First-principles data

## Co2Mn9Pt [#164]
PET-OMat-S (machine-learned potential) results
remark: doubtful: the cell and its end members may not have kept one structure
energy relative to the composition-weighted average of Mn3Co and Mn3Pt in their Pm-3m forms: 9.098 meV per atom